Simulation summary

monoclinic Hf2N2O [C2/m, monoclinic], C on the N site (next to 4 Hf and 1 N), 8.33% C | HSE06@PBE (remark: doubtful) | calculated widest gap in the density of states around EF 1.279 eV
monoclinic tin platinum sulfide SnPt2S6 [C2/m, monoclinic] | MGGAC | harmonic mean of the directional hole effective masses 1.192 mₑ
orthorhombic YTaN2O(110) [Pnma, orthorhombic], 9.2 Å film | r2SCAN meta-GGA | surface energy γ 1.9 J/m^2
LiLuC2O6 [R-3], Zn substituting for Li, 1 in 4 | HSE06 hybrid DFT (remark: doubtful: the moment doesn't fit the electron count, so bands are partly filled on this k-mesh) | calculated widest gap in the density of states around EF 6.073 eV | calculated energy gap between occupied and unoccupied states 0.000 eV | total spin magnetic moment of the cell 0.750 μ_B | largest local magnetic moment (spin contribution) 0.035 μ_B
HfTiSb [P4/nmm], Sn substituting for Sb, 1 in 8 | DFT (PBEsol) | near-Fermi-level density of states (DOS, window half-width ≈ 0.4 eV) 0.646 states/eV per atom
tetragonal cerium nickel phosphide CeNi2P2(100) [I4/mmm, tetragonal], 5.8 Å film | PBEsol+SOC | near-Fermi-level density of states (DOS, window half-width ≈ 0.2 eV) 1.947 states/eV per atom
tetragonal Ga2AlBN4 [P-42m, tetragonal], Ge on the B site, 1 in 4 | optB88-vdW (remark: doubtful: it includes the strain energy of another functional's geometry) | substitution energy 2.8 eV
tetragonal uranium dibismuthide(001) [P4/nmm, tetragonal], 8.8 Å film | rVV10 (remark: not the ground state; doubtful: it includes the strain energy of another functional's geometry) | surface energy γ 0.6 J/m^2
rhombohedral Ir8SeO15 [R3, rhombohedral] | HSE06 hybrid DFT | near-Fermi-level density of states (DOS, window half-width ≈ 0.4 eV) 0.426 states/eV per atom
tetragonal Ir-Pd-In compound IrPd3In4 [P4/mmm, tetragonal], neutral In-site vacancy (next to 6 In and 8 Pd), 32-atom cell | MS-PBEl | near-Fermi-level density of states (DOS, window half-width ≈ 0.4 eV) 0.367 states/eV per atom
hexagonal Pd-Cd compound Pd3Cd [P6_3/mmc, hexagonal] | DFT (PBEsol) | near-Fermi-level density of states (DOS, window half-width ≈ 0.4 eV) 0.868 states/eV per atom | Hill shear modulus 43.22 GPa | VRH Young's modulus 119.3 GPa | elastic tensor component C11 227.6 GPa | elastic tensor component C12 152.5 GPa | elastic tensor component C13 116.3 GPa
orthorhombic GaAl4AsSb4(010) [Imm2, orthorhombic], 10.7 Å film | r²SCAN+rVV10 | CBM depth below vacuum 4.2 eV
tetragonal potassium magnesium chloride [P4/mbm, tetragonal], neutral Cl-site vacancy (4-fold site), 40-atom cell, from the pure elements | r²SCAN+rVV10 | formation enthalpy 4.9 eV
orthorhombic Ba-Au compound Ba3Au4(100) [Immm, orthorhombic], 10.9 Å film | HISS | calculated band gap 0.0 eV
tetragonal niobium palladium antimonide Nb2Pd9Sb [P4/mmm, tetragonal], neutral antisite Sb on the Pd sublattice (site 1 of 4), 24-atom cell, from the pure elements | MACE-MPA-0 (machine-learned potential) | formation enthalpy 1.9 eV
tetragonal La4PSeS2 [I-4m2, tetragonal] | SevenNet-l3i5 (machine-learned potential) | Hill shear modulus 32.71 GPa | VRH Young's modulus 85.60 GPa | frequency of the highest optical mode at Γ in the computed cell 251.9 cm^-1 | alloy formation enthalpy from the I4/mmm parent compounds La4PSe3 and La4PS3 10.25 meV/atom | isotropic Poisson ratio (VRH) 0.308 | longitudinal wave speed cL in a polycrystal 4.570 km/s